{"compound": "Zr2TiVS8", "space_group": "P-3m1, no. 164", "method": "rev-vdW-DF2", "bulk modulus [GPa]": 40}
{"compound": "SnSi5CGe5", "space_group": "P3m1, no. 156", "method": "PET-OMAD-S (machine-learned potential)", "G_Hill [GPa]": 38.21, "E_Hill [GPa]": 98.50, "C11 [GPa]": 122.9, "C12 [GPa]": 52.85, "C13 [GPa]": 46.42, "C33 [GPa]": 166.9}
{"compound": "fcc Sb", "method": "DFT-HSE06", "computed energy band gap [eV]": 0.00, "expt.": "Sb (amorphous): band gap 0.1 eV"}
{"compound": "Y2PdAu3Ga4", "space_group": "P-4m2, no. 115", "method": "DFT (LDA)", "density of states within about 0.2 eV of the Fermi energy [states/eV per atom]": 0.486}
{"compound": "HfZr2TiN4", "space_group": "Pmmm, no. 47", "method": "DFT-PBEsol", "volume [Å3/atom]": 11.2}
{"compound": "Pd7Ge", "space_group": "Fm-3m, no. 225", "method": "DFT-r2SCAN", "lattice parameter a [Å]": 7.810, "crystallographic density Dx [g/cc]": 11.40, "average nearest-neighbor distance [Å]": 2.761, "d_min(Ge–first shell) [Å]": 2.761, "distance from germanium to the furthest atom in its first coordination sphere [Å]": 2.761}
{"compound": "UFeS3", "space_group": "Cmcm", "method": "DFT-HSE06", "net magnetization [μ_B/atom]": 0.40}
{"compound": "NbMoS4", "space_group": "R3m, no. 160", "method": "HSE06+D3(BJ)", "density of states within about 0.2 eV of the Fermi energy [states/eV per atom]": 0.328}